When a wurtzite-phase Ga0.67Sc0.33N(0001) layer between two tantalum (110) contacts held at the same potential (8 cation planes thick, ordered alloy with zigzag chains of the rarer cation, bcc Ta strained to fit the film, single domain) is calculated with RPBE on r2SCAN+rVV10 geometries (remark: the same calculation in HSE06 missed its lab check; the electrode is strained by up to 6.4%; an interface reacted; rough, as the potential in the film isn't linear), the electron SBH at the interface on the tail side of the polarization vector is 1.12 eV, the φ_Bn at the interface where P points from the film into the electrode is 1.00 eV, the hole injection barrier at the electrode from which the polarization points away is 2.00 eV and the E_F − E_V at the interface that the polarisation points towards is 2.12 eV. When Al on Ge's site next to N on Ge's site in diamond-cubic Ge (Fd-3m) (at the measured lattice, charge -2, Cs symmetry, atom: the defect's Al, with 1 N and 3 Ge as neighbours) is calculated with r2SCAN (remark: the cell may be too small), the maximum eigenvalue of the atom's 3×3 on-site Hessian block (all other atoms frozen) is 15.6 eV/Å², the self-force constant along the middle principal axis with the rest of the lattice frozen is 8.42 eV/Å² and the lowest eigenvalue of the single-atom Hessian (all other atoms frozen) is 7.29 eV/Å². When S(Si)-In(Si) in diamond cubic Si (charge 0, spin 1/2, about C3v symmetry, nucleus: Si with 4 Si at 2.35 to 2.36 Å, 3.86 Å from the atom with the most spin, mean of 3 alike) is calculated with PBEsol on HSE06 geometries (remark: probably depends on the cell's size), the net spin within the atom's Voronoi cell is 0.009 electrons. We ran HISS on a Si dangling bond (backed by two Si and one Ge, a model of the Pb1 centre) near the interface of SiO2 on Si0.5Ge0.5(001) strained to Si (1.0 Å into the Si0.5Ge0.5 from interface 1, total charge -1, reaction: Si-H + H in a bond of the channel → bare Si + H2) (remark: one path at one site in one model; the bonds that change differ from those named; the products have a lower arrangement; the same calculation in HSE06 missed its lab check) and found that its energy of the final state relative to the neutral dangling bond alone, H2 in the gas and an electron at the conduction edge of Si0.5Ge0.5 is -0.01 eV. We ran r2SCAN+rVV10 on bare tetragonal SrTiO3(001), SrO-ended, after 2.5 O per nm² were each replaced by 2 F (1.21 nm² cell) (remark: from a provisional projection) and found that its pre-modification mean ICOHP of the back bonds to O that survive, at surface Sr that becomes bonded to 2 added F is -0.62 eV and its ICOHP_avg,after of retained Sr–O back bonds for surface Sr coordinated by 2 added F is -0.49 eV. When Ga on Hf's site next to N on O's site in HfZrO4 (Pc) (polar orthorhombic phase, Hf and Zr in alternate (001) planes, charge +3, spin 1/2, on the O site with 1 Hf and 2 Zr at a mean 2.11 Å, about C1 symmetry, nucleus: N with 2 O at 1.30 to 1.35 Å and 1 Ga at 1.93 Å, part of the defect and with the most spin) is calculated with PBEsol on HSE06 geometries, the isotropic ¹⁴N hfcc is 29.3 MHz, the axial part b of the ¹⁴N hyperfine interaction (A∥ = a_iso + 2b) is 28.2 MHz, the ¹⁴N NQCC is 4.51 MHz and the net spin within the atom's Voronoi cell is 0.476 electrons. We ran HSE06 on a Gd(Si) center in zircon-type HfSiO4 (remark: not checked against measurements) and found that its lowest charge state that is stable is -1 e. We ran rev-vdW-DF2 on MoO2I* dissociation to MoO2* and I* on Mo/Si-terminated t-MoSi2(110) (remark: this method puts whole depositions too far uphill) and found that its surface reaction energy ΔE, each adsorbate in its own cell is 0.19 eV. We ran HSE06-D3(BJ)//r2SCAN+rVV10 on the ligand transfer Cl* + Zn(CH3)2 → CH3* + ZnCl(CH3), which hands CH3 to a top Cu atom (originally bonded to 3 Cl) on CuCl(110) surface (1.60 nm² cell) (remark: r2SCAN+rVV10 missed its lab check on barriers; a lower path may exist; the whole slab distorted, so it may not be the real surface) and found that its intrinsic activation energy (relative to the adsorbed reactant) is 0.73 eV, its transition state energy with respect to the separated reactants is 0.25 eV and its reverse activation barrier relative to the adsorbed products is 0.51 eV. When the reaction O-H* + ZnEt2 → O-ZnEt* + C2H6 (first ligand exchange) on OH- and H-covered GaAs(110), each outermost Ga bearing one OH and each outermost As one H (1.35 nm² cell) is calculated with transition-state theory on r2SCAN+rVV10 (remark: this method missed its lab check on barriers), the log10[k(300 °C)/s⁻¹], starting from the adsorbed state is 6.8 and the log10[k(400 °C)/s⁻¹], starting from the adsorbed state is 7.6. When a V(Be) center in wurtzite BeO (P6_3mc, no. 186) (net spin 1 μB at charge -1 and 0 μB at charge -2) is calculated with DD-r2SCAN (remark: such values missed their lab check), the E_em^vert (e⁻ capture, initial q = -1) is 6.59 eV, the Franck-Condon photoionization energy for electron release from charge -2 is 9.53 eV, the vertical transition energy for radiative hole capture, initial charge state -2 is 2.19 eV and the E_opt (vertical), hole photoionization to the valence band from charge -1 is 5.13 eV. When a C atom (in C6H20N4Ta; bonded to 3 H and N; one of 6 alike) of the adsorbed product of the step O-Ta(NMe2)4* + NH3 → O-Ta(NH2)(NMe2)3* + HNMe2 (earlier: Ta(NMe2)5 binds at O-H and loses NMe2 as HNMe2) on α-cristobalite SiO2(101) with 4.9 single silanols per nm² (coverage 0.61 per nm²) is calculated with r2SCAN on r2SCAN+rVV10 geometries (remark: the product may have lower forms), the atoms-in-molecules (AIM) charge on C in the ground state is 0.43 e, the Bader atomic charge q(C) in the core-hole final state, hole charge counted is -0.76 e, the Bader electrons gained by the adsorbate upon core-hole creation (overestimates the charge transfer) is 0.11 and the initial-state C 1s CLS range over like atoms (max − min) is 0.61 eV. When an As vacancy with added N near the interface of Al2O3 on Ga-terminated GaAs(001) (1.7 Å into the GaAs from interface 1, the upper cation-terminated (001) face of GaAs against Al2O3) is calculated with HSE06 (remark: one site in one model; shallow levels aren't counted), the charge state stable throughout the band gap of GaAs is 0.00 e. When a single Bi adatom at a triangular-microfacet step edge (B step) on the (111) face of Al is calculated with RPBE (remark: the same calculation in r2SCAN+rVV10 missed its lab check on barriers), the terrace migration energy for hopping, upper terrace is 0.169 eV, the energy barrier for hops parallel to the step, at its lower edge is 0.495 eV, the step-down diffusion barrier via the hopping mechanism, relative to the upper-edge site is 0.344 eV and the ΔE_ES for the hopping mechanism, E_TS(descent) − E_TS(terrace) is -0.005 eV. We ran ωB97M-V/SMD//B3LYP-D4 with no outer waters on aqueous [LaBr(H2O)7]²⁺ (square antiprismatic, singlet) and found that its highest occupied molecular orbital (HOMO) energy is -9.469 eV, its ε_LUMO (orbital may be diffuse) is 0.216 eV, its continuum-model energy of solvation is -998.8 kJ mol⁻¹ and its electric dipole moment with respect to the center of mass is 18.53 D. When layered hexagonal (held flat) AlN with O on 6.25% of the anion sites and compensating vacancies on 2.08% of the cation sites (clamped to the wurtzite phase's (0001) plane at -2% biaxial strain, Al47N45O3 cell) is calculated with r2SCAN+rVV10 (remark: not checked against measurements), the energy above the wurtzite film is 566.6 meV per formula unit. We ran RPBE//r2SCAN+rVV10 on the ligand transfer O* + COCl2 → O-COCl* + Cl*, which hands Cl to a top Al atom (originally bonded to 3 O) on bare a-Al2O3 slab (1.11 nm² cell) (remark: not checked against measurements; a higher saddle may lie on the way; one patch of a glass that a learned potential made; the ligand ends on another atom; the saddle covers only a later part of the step; the saddle covers only part of the step) and found that its reverse barrier is 1.68 eV. When the NH3-assisted hydrolysis of the Si–H bond in SiH3-H in aqueous solution (3 further explicit waters, etchant at 1 mol/L, associative path) is calculated with r2SCAN-D4/SMD//B3LYP-D4 (remark: this method missed its lab check; no saddle was found, so a constrained structure stands in for it), the Gibbs energy at 25 °C of the second transition state, where the silicon–hydrogen bond breaks, referenced to infinitely separated reactants is 83.9 kJ mol⁻¹. We ran r2SCAN ΔSCF on r2SCAN+rVV10 geometries on a surface Ti atom (bonded to 8 Si, and to N of the adsorbate; 0.1 Å above the adsorbate-free surface's top heavy atom) beside reacted HfCp(NMe2)3 (split into C6H18HfN3 (on Si and Ti) and C5H5 (on Ti)) on clean C54-TiSi2(001) (coverage 0.64 per nm²) (remark: its lab check passed, but had no case like this; the thin slab distorts; the surface is metastable, as it has a lower form; its calibration, in a metal, may not carry over; other products may be lower) and found that its Ti 2p3/2 binding energy (referenced to the Fermi level, calibrated to one measured line) is 453.96 eV. When a Cd(Ge) center in ordered GeSe0.75S0.25 (P-1, no. 2) (an ordered alloy, on the 2i site with 1 S + 2 Se neighbours at a mean 2.53 Å) is calculated with r2SCAN+rVV10, the d_min(Cd–S), q = 0 is 2.56 angstrom and the distance of the Cd atom from the lattice site, charge 0 is 0.06 angstrom. When Ni solute in Au (Fm-3m, no. 225) is calculated with RPBE on r2SCAN geometries (remark: the same calculation in r2SCAN missed its lab check on differences between solutes), the Q_vac (equilibrium, from the most stable site) is 1.02 eV. When wurtzite Al0.67Sc0.33N(0001) sandwiched between short-circuited Ru(0001) electrodes (8 cation planes thick, ordered alloy with zigzag chains of the rarer cation, hcp Ru strained to fit the film, abrupt single-domain model, with 1/3 N added for each outermost cation at its top interface, polarized away from the top interface) is calculated with PBEsol with a finer k-mesh on r2SCAN+rVV10 geometries (remark: the same calculation in HSE06 missed its lab check), the electron SBH at the interface on the tail side of the polarization vector is 1.64 eV, the φ_Bn at the interface where P points from the film into the electrode is 1.38 eV, the hole injection barrier at the electrode from which the polarization points away is 1.11 eV and the E_F − E_V at the interface that the polarisation points towards is 1.37 eV. When Hf(Y)-Al(Y) in cubic Y2O3 (charge 0, C1 symmetry) is calculated with HSE06 at r2SCAN's lattice, the mean Al–O distance (defect Al to 3 O neighbours) is 1.826 angstrom. We ran HISS on an O vacancy holding one H in amorphous Sn-Zn oxide (Sn:Zn = 1:1) (mean over sites) (remark: a learned potential made the glass; not checked against measurements) and found that its H incorporation energy per atom in the vacancy, referenced to H2 gas, charge 0 when empty and +1 when filled, Fermi level at the CBM (negative is favorable) is 0.09 eV and its H incorporation energy per atom in the vacancy, referenced to H2 gas, charge +2 when empty and +1 when filled, Fermi level at the CBM (negative is favorable) is -0.91 eV.